Computed values

At the HSE06 on r²SCAN geometries level, an O atom (bonded to 2 Ga and 1 Zn; 2.46 Å from the defect) at an O vacancy holding two H (charge 0; as two H on metals; the missing O was bonded to 1 Ga and 3 Zn; nearest metals Ga at 1.6 Å, Zn at 2.1 Å, Zn at 2.2 Å, Zn at 2.7 Å and Zn at 3.4 Å) in amorphous In-Ga-Zn oxide (In:Ga:Zn = 1:3:6) (remark: such values missed their lab check; a learned potential made the glass) shows a ¹⁷O NMR quadrupolar coupling parameter C_Q of 4.88 MHz. According to LAK on r²SCAN geometries, an O atom (bonded to 2 Ga and 1 Zn; 2.95 Å from the defect) at an O vacancy (charge 0; the missing O was bonded to 3 Ga; nearest metals Ga at 1.6 Å, Ga at 1.7 Å, Zn at 3.4 Å, Zn at 3.4 Å and Ga at 3.5 Å) in amorphous GaZnO_x (Ga/Zn = 2/1) (remark: such values missed their lab check; a learned potential made the glass; includes a lasting rearrangement of the glass) has a ¹⁷O NMR quadrupolar coupling parameter C_Q of 5.13 MHz. At the r2SCAN level, an O atom (bonded to 2 In and 2 Zn; 3.17 Å from the defect) at an O vacancy with one H 2.6 Å away (charge -1; as H on metal; the missing O was bonded to 2 In and 1 Zn; the metals nearest to the vacant site are Zn at 1.7 Å, In at 1.7 Å, In at 1.9 Å, In at 3.2 Å and Zn at 3.7 Å) in amorphous InZnO_x (In/Zn = 1/2) (remark: such values missed their lab check; a learned potential made the glass; metals trap two of the electrons, and in HSE06 such forms are almost never as stable as charge +1; the sign means little, as η is near 1) shows a ¹⁷O NMR quadrupolar coupling parameter C_Q of 0.97 MHz and an electric-field-gradient (EFG) asymmetry η of 0.94. According to r²SCAN with semicore states, an O atom (bonded to 1 In and 3 Zn at 1.93 to 2.48 Å) in amorphous oxide with a metal composition of In:Ga:Zn = 2:1:3 (defect-free, melt-quenched sample 6) (remark: such values missed their lab check; a learned potential made the glass; the sign means little, as η is near 1) has a ¹⁷O NMR quadrupolar coupling parameter C_Q of 2.55 MHz. At the LAK on r²SCAN geometries level, an O atom (bonded to 4 In at 2.18 to 2.23 Å) in amorphous oxide with a metal composition of In:Ga:Zn = 3:2:1 (defect-free, melt-quenched sample 8) (remark: such values missed their lab check; a learned potential made the glass) shows a ¹⁷O NMR quadrupolar coupling parameter C_Q of -1.75 MHz. According to HSE06 on r²SCAN geometries, an O atom (bonded to 2 Ga and 1 Zn; 2.91 Å from the defect) at interstitial H (charge +1; as a hydroxyl; nearest metals Zn at 2.3 Å, Zn at 2.5 Å, Ga at 2.6 Å, Zn at 2.8 Å and Ga at 2.9 Å) in amorphous GaZnO_x (Ga/Zn = 1/2) (remark: such values missed their lab check; a learned potential made the glass; includes a lasting rearrangement of the glass) has a ¹⁷O NMR quadrupolar coupling parameter C_Q of 4.73 MHz. At the HSE06 on r²SCAN geometries level, an O atom (of a hydroxyl; neighbours Ga at 2.00 Å (which has 5 O), In at 2.19 Å (5 O), In at 2.40 Å (6 O); H at 0.986 Å; 0.99 Å from the defect) at interstitial H (charge +1; as a hydroxyl; nearest metals Ga at 2.5 Å, In at 2.6 Å, Ga at 2.6 Å, In at 2.7 Å and In at 2.9 Å) in amorphous InGaO_x (In/Ga = 1/2) (remark: such values missed their lab check; a learned potential made the glass) shows a ¹⁷O NMR quadrupolar coupling parameter C_Q of -4.53 MHz and an electric-field-gradient (EFG) asymmetry η of 0.84. According to LAK on r²SCAN geometries, an O atom (bonded to 3 In; 3.38 Å from the defect) at interstitial H (charge -1; as H on metal; nearest metals In at 1.8 Å, In at 2.1 Å, Zn at 3.0 Å, In at 3.1 Å and In at 3.4 Å) in amorphous oxide with a metal composition of In:Ga:Zn = 4:1:1 (remark: such values missed their lab check; a learned potential made the glass; usually not the lowest form at this charge) has a ¹⁷O NMR quadrupolar coupling parameter C_Q of 4.02 MHz. At the LAK on r²SCAN geometries level, an O atom (bonded to 4 In; 3.40 Å from the defect) at an O vacancy (charge +2; the missing O was bonded to 4 In; nearest metals In at 2.2 Å, In at 2.6 Å, In at 2.7 Å, In at 2.8 Å and In at 3.6 Å) in amorphous form of In₂O₃ (remark: such values missed their lab check; a learned potential made the glass; includes a lasting rearrangement of the glass) shows a ¹⁷O NMR quadrupolar coupling parameter C_Q of -1.90 MHz. According to HSE06 on r²SCAN geometries, an O atom (bonded to 1 In and 2 Ga; 3.41 Å from the defect) at interstitial H (charge +1; as a hydroxyl; nearest metals Ga at 2.3 Å, Ga at 2.5 Å, Ga at 2.6 Å, Ga at 3.0 Å and Ga at 3.2 Å) in amorphous InGaO_x (In/Ga = 1/5) (remark: such values missed their lab check; a learned potential made the glass) has a ¹⁷O NMR quadrupolar coupling parameter C_Q of 4.27 MHz. According to r2SCAN, an O atom (bonded to 2 Ga and 1 Zn; 2.79 Å from the defect) at an O vacancy holding one H (charge -1; as H on metal; the missing O was bonded to 3 Ga; nearest metals Ga at 1.8 Å, Ga at 1.8 Å, Ga at 2.5 Å, Ga at 3.4 Å and Ga at 3.7 Å) in amorphous GaZnO_x (Ga/Zn = 5/1) (remark: such values missed their lab check; a learned potential made the glass; metals trap two of the electrons) has a ¹⁷O NMR quadrupolar coupling parameter C_Q of 5.95 MHz and an electric-field-gradient (EFG) asymmetry η of 0.37. At the r²SCAN with semicore states level, an O atom (bonded to 2 Ga and 1 Zn at 1.86 to 1.97 Å) in amorphous In-Ga-Zn oxide (In:Ga:Zn = 1:4:1) (defect-free, quenched sample 3) (remark: such values missed their lab check; a learned potential made the glass; the sign means little, as η is near 1) shows a ¹⁷O NMR quadrupolar coupling parameter C_Q of -4.95 MHz. According to LAK on r²SCAN geometries, an O atom (of a hydroxyl; neighbours Zn at 2.06 Å (which has 4 O), Zn at 2.07 Å (4 O), In at 2.18 Å (6 O); H at 0.979 Å; 0.98 Å from the defect) at interstitial H (charge +1; as a hydroxyl; nearest metals Zn at 2.3 Å, Zn at 2.5 Å, Zn at 2.5 Å, Zn at 2.5 Å and In at 2.6 Å) in amorphous In-Zn oxide (In:Zn = 1:3) (remark: such values missed their lab check; a learned potential made the glass) has a ¹⁷O NMR quadrupolar coupling parameter C_Q of -6.05 MHz and an electric-field-gradient (EFG) asymmetry η of 0.46. According to LAK on r²SCAN geometries, an O atom (bonded to 2 In and 1 Ga; 3.90 Å from the defect) at interstitial H (charge -1; as H on metal; nearest metals Ga at 1.5 Å, Ga at 2.7 Å, Ga at 2.8 Å, Ga at 3.2 Å and Zn at 3.3 Å) in low-density amorphous structure of InGaZnO₄ at 5.53 grams per cubic centimetre (remark: such values missed their lab check; a learned potential made the glass; usually not the lowest form at this charge; includes a lasting rearrangement of the glass) has a ¹⁷O NMR quadrupolar coupling parameter C_Q of 5.06 MHz. At the HSE06 on r²SCAN geometries level, an O atom (of a hydroxyl; neighbours Zn at 2.00 Å (which has 4 O), Zn at 2.08 Å (5 O), In at 2.30 Å (6 O); H at 0.976 Å; 0.98 Å from the defect) at interstitial H (charge -1; as a hydroxyl; nearest metals Zn at 2.4 Å, Zn at 2.5 Å, In at 2.7 Å, In at 2.8 Å and In at 3.0 Å) in amorphous InZnO_x (In/Zn = 2/1) (remark: such values missed their lab check; a learned potential made the glass; metals trap two of the electrons, and in HSE06 such forms are almost never as stable as charge +1; includes a lasting rearrangement of the glass) shows a ¹⁷O NMR quadrupolar coupling parameter C_Q of -5.95 MHz and an electric-field-gradient (EFG) asymmetry η of 0.46. At the LAK on r²SCAN geometries level, an O atom (bonded to 2 Ga and 1 Zn; 2.75 Å from the defect) at an O vacancy holding two H (charge 0; as two H on metals; the missing O was bonded to 2 Ga and 1 Zn; nearest metals Ga at 1.8 Å, Ga at 2.1 Å, Zn at 2.1 Å, Ga at 3.5 Å and Zn at 3.7 Å) in amorphous GaZnO_x (Ga/Zn = 1/1) (remark: such values missed their lab check; a learned potential made the glass) shows a ¹⁷O NMR quadrupolar coupling parameter C_Q of 4.16 MHz.